First-principles data

A Si atom (bonded to 4 O at 1.62 to 1.86 Å; 2.3 Å from the defect's centre; 1.9 Å into the amorphous SiO2 from the interface) at an O vacancy (charge +2; 2.0 Å into the amorphous SiO2 from the interface) in a stack of SiO2-covered 4H-SiC(11-20) was studied in HSE (remark: one small model of the interface; atoms move off their sites), where its IAO-derived net atomic charge q(Si) in the ground state equals 1.79 e.